DFT results

| Crystal | Space group | Case | Functional | Remark | Substitution energy [eV] |
|---|---|---|---|---|---|
| Li7Mn5O12 | P2/m | Fe substituting for Mn (site 1 of 3), 1 in 10 | DFT (PBEsol) | doubtful: the run may have ended in a false, metastable or unconverged electronic or spin state | 1.0 |
| monoclinic Zn6SeTe5 | Cm | Au_Zn (site 3 of 6), 1/18 substitution | PET-MAD-S 1.6+D3(BJ) (machine-learned potential) | - | 1.7 |
| tetragonal AlCuAg2Se4 | I-4 | Mg_Cu, 1/4 substitution | DFT (r2SCAN) | - | -2.5 |
| orthorhombic SnIr2LaGe | Cmme | Co_Ir (5-fold site), 1/12 substitution | hybrid DFT (HSE06) | - | 1.5 |
| orthorhombic TiZr2GeO8 | C222 | Nb_Ti, 1/4 substitution | r²SCAN+D3(BJ) | doubtful: it includes the strain energy of another functional's geometry | 2.1 |
| Mo2RuAl5 | P4/mmm | Pd substituting for Ru, 1 in 4 | PET-OMat-S (machine-learned potential) | - | -0.9 |
| ZrTiZnGa | I-4m2 | V substituting for Zr, 1 in 8 | DFT (r2SCAN) | - | 0.7 |
| trigonal Ir2ScBa3O9 | P-3m1 | K_Ba (site 1 of 2), 1/6 substitution | SevenNet-0 (machine-learned potential) | - | 3.0 |
| monoclinic Nb5Te | C2/m | Se_Te, 1/4 substitution | DFT (r2SCAN) | - | -0.2 |
| monoclinic GeSi5 | P2 | In_Ge, 1/8 substitution | hybrid DFT (HSE06) | doubtful: it includes the strain energy of another functional's geometry | 1.7 |
| tetragonal In3AgP2Se2 | P-4m2 | Si_P, 1/8 substitution | DFT-LDA | - | 1.3 |
| monoclinic Al12Nb3Ta | P2/m | Ni_Al (site 1 of 6), 1/24 substitution | optB86b-vdW | doubtful: it includes the strain energy of another functional's geometry | 1.0 |